Calculated properties

wurtzite aluminum nitride (#186), P on the N site, overall spin moment 0 μB when the defect charge is +2, 1 μB when it is +1, metastable arrangement when it is +2
functional: DD-r²SCAN
configuration-coordinate difference ΔQ between the q = +2 and q = +1 equilibrium geometries: 6.04 amu^½ Å
max. atomic displacement, +2/+1: 0.77 angstrom

N2O(ads) → N2(ads) + O(ads) on Ir(111) at an O precoverage of 9.7 nm⁻², surface cell area 1.03 nm²
functional: r²SCAN+rVV10//rev-vdW-DF2
remark: the same calculation in rev-vdW-DF2 missed its lab check on clean surfaces' barriers; the layer rearranges into a higher form than its reference, and a lower one may exist; the search may have missed a lower arrangement of the layer; it binds differently on the clean surface
TS energy shift, covered minus clean surface, gas-referenced: 1.05 eV

Mg3CdTe4 (#215), Sc on the Mg site, alloy with an ordered atomic arrangement
functional: r²SCAN+rVV10
net atomic charge of Sc from Bader analysis, defect charge state +1: 1.71 e

regular Si-N bond close to the interface between nitrided SiO2 and polar-face 4H-SiC, 0.3 Å into the amorphous SiO2 from interface 1, the Si face, (0001), of 4H-SiC against nitrided SiO2, total charge 0, reaction: Si-N + NH3 → Si-NH2 + H-N
functional: HSE06
remark: one path at one site in one model; not checked against measurements
energy change from the isolated neutral site and gaseous NH3 to the initial state: 0.24 eV
final-state energy, E_FS, with the bare neutral site and NH3 in the gas phase as the energy zero: 2.51 eV

the reaction MoF6* → MoF5* + F* on Si-terminated tetragonal MoSi2(112) precovered with 7.3 F per nm², 1.24 nm² cell
functional: optB88-vdW//rev-vdW-DF2
remark: the same calculation in rev-vdW-DF2 missed its lab check on clean surfaces' barriers; the surface itself rearranges; the layer rearranges into a higher form than its reference, and a lower one may exist; may include a further rebuilding of the surface; the saddle is mainly another motion than the bond's breaking
intrinsic activation energy of the surface step, from the adsorbed reactant: 0.40 eV

baddeleyite (zirconia), F interstitial paired with Ga on the Zr site, lowest-energy configuration for each charge state
functional: DD-r²SCAN
remark: not checked against measurements
relaxation volume for q = -2, E_F at the VBM: -2.0 Å3
trace of the relaxation volume tensor for q = -2, E_F at the CBM: -2.6 Å3
strain derivative of the defect formation energy, dE_f/dε, for biaxial tension in the (001) plane, q = -2, E_F at the VBM: 105 meV/%
dE_f/dε (uniaxial stress ∥ [100], tensile ε > 0, q = -2, E_F = E_VBM): 45 meV/%

Ta(NH)I4* → Ta(HI)NI3* on the N-terminated ε-TaN(10-11) surface
functional: harmonic transition-state theory on optB88-vdW//rev-vdW-DF2
remark: the same calculation in rev-vdW-DF2 missed its lab check on barriers; the path's real top is probably higher; probably too high; only an estimate, as no saddle converged
log10(k_1/s⁻¹), forward step, T = 200 °C: -1.2
log10(k_1/s⁻¹), forward step, T = 300 °C: 1.6
log10(k_1/s⁻¹), forward step, T = 400 °C: 3.6
log10(k_rev/s⁻¹) at 300 °C: 11.2

InAl3As4 (#215), Li on the Al site, alloy with an ordered atomic arrangement
functional: HSE06
remark: may be too deep; not converged with the cell's size
zero-phonon line energy E_ZPL for capture of an electron by the defect with charge -1: 1.55 eV
lattice reorganization energy λ (e⁻ capture, initial q = -1): 0.32 eV
average vibrational quantum for electron capture by a centre of charge -1: 30 meV
lower limit of the Huang-Rhys parameter for electron capture at q = -1: 10.5
classical barrier height E_b for radiationless electron capture at defect charge -1: 1.18 eV
photoluminescence peak energy for radiative recombination of a conduction-band electron with the defect in charge state -1: 1.23 eV

COOH* → CO2* + H* on θ-CuAl2(101) (Al/Cu-terminated)
functional: r²SCAN+rVV10//rev-vdW-DF2
remark: not checked against measurements
Δ_rE for separately adsorbed species: -0.29 eV

α-cristobalite SiO2(101) with 2.4 OSiMe3 and 2.4 OH per nm², one impact of a neutral 25 eV Ar atom, incident along the normal, on a line that passes 1.79 Å from H 0.4 Å above the top and 1.19 Å from H 0.1 Å below the top, slab at 0 K, at the moment of the greatest force on the projectile
functional: r²SCAN molecular dynamics
remark: one trajectory, not a mean
F_net on the projectile: 25.9 eV/Å
projectile distance to the closest silicon atom: 1.72 angstrom
signed depth of the projectile from the uppermost host atom (positive downward): 2.79 angstrom

AlH(CH3) adsorbed on Al-terminated RuAl(100) precovered with 6.5 CH3 per nm², 1.07 nm² cell
functional: rev-vdW-DF2
shortest bond from adsorbate Al to surface Al: 2.58 angstrom
shortest adsorbate-to-substrate Al–Ru bond distance: 2.58 angstrom
shortest adsorbate-to-substrate H–Al bond distance: 1.70 angstrom
r(Al–C) within the adsorbate: 1.97 angstrom
r(C–H) within the adsorbate: 1.10 angstrom
r(Al–H) within the adsorbate: 1.76 angstrom

bare α-Al2O3(0001), reaction SiH2(NHtBu)2 → SiH2(NHtBu)* + NHtBu* (dissociative adsorption), 1.37 nm² supercell
functional: HSE06-D3(BJ)//r²SCAN+rVV10
remark: r2SCAN+rVV10 missed its lab check on barriers
E_a (from the adsorbed state): 0.73 eV
ΔE_TS (vs. separated reactants): -2.76 eV

bilayer of MoSiGeN4 (N-Si-N-Mo-N-Ge-N from the bottom) in AbBcBbA CaAbAaC stacking, site order: bottom to top, uppercase = anion
functional: r²SCAN+rVV10
remark: not checked against measurements
calculated band gap E_g: 0.81 eV

polar orthorhombic (Pca21) ZrO2 with Lu on 6.25% of the cation sites and compensating vacancies on 1.56% of the O sites, (001) film at 0% biaxial strain, one quasi-random Zr30Lu2O63 cell, uniform polarization reversal with the polar and spacer layers swapping roles
functional: LDA
remark: not checked against measurements
transition-state energy for polarization switching, relative to the initial polar state: 32.9 meV per formula unit
E_reversed − E_initial (dopants fixed in place): 15.1 meV per formula unit
spontaneous polarisation along c, taken as half the switched charge: 50.9 μC cm⁻²

OH-terminated m-HfO2(001) (7.6 bridging OH nm⁻²), N atom (bonded to 2 H and N, and to Hf of the surface) of intact adsorbed N2H4, surface coverage 0.95 nm⁻²
functional: HSE06 ΔSCF on r²SCAN+rVV10 geometries
remark: not checked against measurements
ΔBE(N 1s) vs. N bonded to 2 H and N in N2H4(g): 0.37 eV

an adlayer of C2H4 on Rh(100), 1.16 nm² cell
functional: RPBE//rev-vdW-DF2
remark: at best metastable in rev-vdW-DF2; a forced packing, past saturation
average chemisorption or physisorption energy per adsorbate at 7.7 per nm², negative if bound: 0.62 eV

InMe3 adsorbed on β-Si3N4(0001) with 6.0 Cl and 6.0 NH per nm², coverage 0.67 per nm², intact
functional: r²SCAN+rVV10
remark: at best metastable, as a reacted form is lower in r2SCAN+rVV10
net atoms-in-molecules (Bader) charge on the adsorbate: 0.00 e
change in vacuum level on adsorption: 0.05 eV

diamond (carbon), substitutional Mo atom, 1×10²⁰ cm⁻³ defects in the +2 charge state, Mo displaced from the lattice site on relaxation, without phonon–carrier scattering
functional: r²SCAN + T-matrix and Boltzmann transport
remark: this method missed its lab check on dopants that give free carriers
lattice thermal conductivity κ_L at 200 K: 663 W m-1 K-1
lattice thermal conductivity κ_L at 400 K: 351 W m-1 K-1
lattice thermal conductivity κ_L at 600 K: 319 W m-1 K-1

a shorted capacitor of polar (Pca21) Hf0.5Zr0.5O2 (001) between W(110) electrodes, 8 cation planes thick, ordered alloy, bcc W strained to fit the film, abrupt single-domain model, polarization counted from cubic fluorite, with 1/6 O added for each outermost cation at its top interface, polarized away from the top interface
functional: RPBE on r²SCAN+rVV10 geometries
remark: not checked against measurements
out-of-plane E-field in the film (negative if depolarizing): 2.5 MV/cm

gaseous BCl2(hmds)⁺, doublet, cation of: (bis(trimethylsilyl)amino)dichloroborane
functional: ωB97X-D3(BJ)
vibrational zero-point energy: 6.460 eV

p(2×2) asymmetric-dimer reconstruction of clean Ge(100), N atom (in C6H18N3Ti; bonded to 2 C and Ti, and to Ge of the surface) of the adsorbed product of the step Ti(NMe2)4 → Ti(NMe2)3* + NMe2*, surface coverage 0.78 nm⁻²
functional: PBEsol ΔSCF on r²SCAN+rVV10 geometries
remark: its lab check passed, but had no case like this; the product may have lower forms
N 1s binding energy (referenced to the vacuum level of the adsorbate-free surface, calibrated to one measured line): 403.94 eV

gallium zinc oxide (amorphous, 1 Ga per 5 Zn), Ga atom (bonded to 4 O; 3.03 Å from the defect) at an O vacancy (charge 0; the missing O was bonded to 1 Ga and 3 Zn; nearest metals Zn at 1.4 Å, Zn at 1.8 Å, Zn at 1.9 Å, Ga at 3.0 Å and Zn at 3.4 Å)
functional: LAK on r²SCAN geometries
remark: such values missed their lab check; a learned potential made the glass; includes a lasting rearrangement of the glass
gallium-71 quadrupolar coupling C_Q: 26.1 MHz

diamond cubic silicon (#227), substitutional Zn atom paired with a substitutional N atom, total magnetization (μB): 1 for q = 0, 0 for q = -1
functional: HISS
remark: such barriers missed their lab check, and real ones can be far lower
Marcus barrier for electron capture in charge state 0: 1.03 eV
hole capture barrier from Marcus theory (initial charge state -1): 0.04 eV

indium gallium oxide (amorphous, 1 In per 2 Ga), Ga atom (bonded to 4 O; 3.16 Å from the defect) at interstitial H (charge -1; as H on metal; nearest metals In at 1.8 Å, In at 2.0 Å, Ga at 2.7 Å, Ga at 2.9 Å and Ga at 3.0 Å)
functional: LAK on r²SCAN geometries
remark: such values missed their lab check; a learned potential made the glass; usually not the lowest form at this charge
gallium-71 quadrupolar coupling C_Q: 13.8 MHz

AsH3 adsorbed on hydroxylated wurtzite ZnO(0001) with 5.6 bridging OH per nm², intact molecule, surface coverage 0.92 nm^-2
functional: r²SCAN+rVV10
remark: the slab has an unscreened polarization field
slab deformation energy: 0.01 eV
molecular deformation energy on adsorption: 0.00 eV
interaction energy of the deformed adsorbate and surface: -0.43 eV
change in nonlocal dispersion energy on adsorption: -0.21 eV
ΔZPE of adsorption: 0.03 eV
harmonic wavenumber of the highest-frequency adsorbate mode: 2192 cm^-1

ruthenium monosilicide (#221), migration of the Os interstitial
functional: r²SCAN
Bader atomic charge of osmium in the transition-state configuration: -1.44 e
transition-state osmium magnetic moment: 0 μ_B
saddle-point relaxation volume: 30.6 Å3
nearest osmium-silicon distance at the transition state: 2.16 angstrom
nearest osmium-ruthenium distance at the transition state: 2.27 angstrom

gaseous c-Si5H10, name: cyclopentasilane
functional: binary-encounter-Bethe (BEB) theory on G0W0 levels//ωB97X-D3(BJ)
remark: not checked against measurements
total electron-impact ionization cross section Q_ion(70 eV): 22.0 Å²
total electron-impact ionization cross section Q_ion(100 eV): 20.1 Å²
total electron-impact ionization cross section Q_ion(200 eV): 14.5 Å²
total electron-impact ionization cross section Q_ion(500 eV): 7.86 Å²
total electron-impact ionization cross section Q_ion(1000 eV): 4.62 Å²

pristine TiN(100), N atom (in C12H29N3Ta; bonded to C and Ta, and to Ti of the surface) of the adsorbed product of the step Ta(NtBu)(NEt2)3 → Ta(NtBu)(NEt2)2* + NEt2*, surface coverage 0.86 nm⁻²
functional: r²SCAN+rVV10
remark: the product may have lower forms
N-C bond distance: 1.47 angstrom
N-Ta bond distance: 1.88 angstrom
interatomic distance of the N-Ti bond (adsorbate to substrate): 2.30 angstrom
height z (z = 0 at the top heavy atom of the adsorbate-free surface): 2.3 angstrom

gaseous Ru(vtms)(CO)4⁻, doublet, anion of: tetracarbonyl(vinyltrimethylsilane)ruthenium
functional: ωB97X-D3(BJ)
minimum stockholder (Hirshfeld) spin population summed over C and O of one carbonyl ligand: 0.03
highest CO ligand spin population (Hirshfeld): 0.60

indium gallium oxide (amorphous, 1 In per 5 Ga), Ga atom (bonded to 4 O; 3.26 Å from the defect) at interstitial H (charge -1; as H on metal; nearest metals Ga at 1.5 Å, Ga at 3.0 Å, Ga at 3.0 Å, Ga at 3.2 Å and Ga at 3.3 Å)
functional: LAK on r²SCAN geometries
remark: such values missed their lab check; a learned potential made the glass; usually not the lowest form at this charge
gallium-71 quadrupolar coupling C_Q: -12.5 MHz

reaction Al(iPr-amd)Cl2* → Al(iPr-amd)Cl* + Cl* on Al-terminated NiAl(100), iPr-amd: N,N'-diisopropylacetamidinate
functional: r²SCAN+rVV10//rev-vdW-DF2
remark: this method puts whole depositions too far uphill
Δ_rE for separately adsorbed species: -0.43 eV

bixbyite indium oxide, Sn on the In site paired with C on the O site, charge 0, spin 1/2, on the In site with 6 O at a mean 2.18 Å, about C1 symmetry, nucleus: O with 1 Sn at 2.16 Å and 3 In at 2.16 to 2.29 Å, 2.88 Å from the atom with the most spin
functional: HSE06
Fermi contact hyperfine coupling a_iso of ¹⁷O: -27.2 MHz
uniaxial hyperfine constant b of the oxygen-17 nucleus (A∥ = a + 2b): -9.01 MHz
e²qQ/h for ¹⁷O: 1.83 MHz
quadrupolar asymmetry parameter η_Q: 0.41
spin-up minus spin-down electron count in the atom's Voronoi cell: 0.052 electrons
integrated s spin density inside the atomic PAW sphere: 0.003 electrons